We ran HSE06 hybrid DFT on a V_In⁰ center (site 6 of 6) in In₆Al₂P₅Sb₃ (Pm) (calculated in a cell of 32 atoms) (remark: doubtful: the moment doesn't fit the electron count, so bands are partly filled on this k-mesh) and found that its calculated E_LUMO − E_HOMO is 0.000 eV, its total spin moment per cell is 1.75 μ_B and its maximum site-projected spin moment is 0.296 μ_B.